DFT results

heavily chlorine-doped β-Ga2O3 (C2/m) with dopants occupying 2.78% of the oxygen sites (1.6×10²¹ atoms/cm³), r2SCAN cell dimensions of the dopant-free crystal, periodic neutral dopants, site 3-fold coordinated by Ga (1 of these tetrahedral), local point group m, spin-orbit effects excluded
functional: LAK on r2SCAN geometries
remark: the same calculation in HSE06 missed its lab check
calculated dopant-induced band-gap change ΔEg between host-derived band edges: 0.013 eV

dissociation of adsorbed Al(CH3CH(CH2)CH3)2Br into adsorbed Al(CH3CH(CH2)CH3)2 and Br on Al-terminated Al3Ta(110)
functional: r2SCAN+rVV10//rev-vdW-DF2
remark: this method puts whole depositions too far uphill
reaction energy for separately adsorbed reactants and products: 0.35 eV

polar orthorhombic HfO2 (space group Pca2_1) with 3.12% of the cations replaced by Sc and 3.12% by Nb, fully relaxed, one Hf30ScNbO64 SQS, uniform shift-across (SA) switching path through Pbcm, O passing through the cation planes
functional: DFT-PBEsol
remark: not checked against measurements
transition-state energy for polarization switching, relative to the initial polar state: 166.4 meV per formula unit
energy of the polarization-reversed state with respect to the starting state, for a fixed dopant arrangement: 0.0 meV per formula unit
spontaneous polarisation along c, taken as half the switched charge: 67.8 μC/cm²

isolated neutral Mg–V atom pair, lowest state found, φ defined by V(r) = (Z_1Z_2e²/4πε_0r)φ(r)
functional: scalar-relativistic r2SCAN
remark: not checked against measurements; r2SCAN's free V atom has a configuration that isn't the lowest in CCSD(T)
ratio of the interatomic potential to the unscreened nuclear Coulomb repulsion at 1.4 Å: 0.00450
ratio of the interatomic potential to the unscreened nuclear Coulomb repulsion at 1.5 Å: 0.00334
ratio of the interatomic potential to the unscreened nuclear Coulomb repulsion at 1.6 Å: 0.00249
ratio of the interatomic potential to the unscreened nuclear Coulomb repulsion at 1.8 Å: 0.00136
ratio of the interatomic potential to the unscreened nuclear Coulomb repulsion at 2 Å: 0.000697
ratio of the interatomic potential to the unscreened nuclear Coulomb repulsion at 2.2 Å: 0.000205

RuAl(110) surface carrying 6.0 Cl atoms per nm² on its terrace, etch step *AlCl + *Cl → AlCl2(g) (the Al is an adatom, and takes Cl from the terrace), A = 1.00 nm² per surface cell
functional: rev-vdW-DF2//r2SCAN+rVV10
remark: not checked against measurements; its electronic state is in doubt; r2SCAN+rVV10's magnetism here may be an artefact; the open-shell product is less sure
overall activation barrier including product desorption (maximum energy increase from any state to a subsequent one): 3.61 eV

KB6 [Pm-3m, no. 221], geometry optimized at the r²SCAN level
functional: PBEsol + Boltzmann transport with a constant mean free path
remark: not checked against measurements
orbital contribution to the transverse MR ratio (3-axis avg., B·λ = 100 T·nm): 0.55 %
orbital contribution to the transverse MR ratio (3-axis avg., B·λ = 1000 T·nm): 16 %
orbital Δρ∥/ρ0 averaged over three axes at Bℓ = 100 T·nm: 0.17 %
orbital Δρ∥/ρ0 averaged over three axes at Bℓ = 1000 T·nm: 3.1 %

gaseous NiCl2(NCMe)⁺, doublet, cation of: (acetonitrile)dichloronickel
functional: B2GP-PLYP-D3(BJ)//ωB97X-D3(BJ)
quartet-state electronic energy with respect to the doublet state: 0.17 eV

the gas-phase reaction Ti(CF3)(OMe)3 → Ti(CF3)(OMe)2 + OMe
functional: a collision-limit estimate on r2SCAN-D4//PBE0-D3(BJ)
remark: not checked against measurements; a species has a lower, rearranged form
log10 of the upper limit to the high-pressure-limit rate constant (s⁻¹) at 200 °C: -25.3
log10 of the upper limit to the high-pressure-limit rate constant (s⁻¹) at 300 °C: -17.4
log10 of the upper limit to the high-pressure-limit rate constant (s⁻¹) at 400 °C: -11.9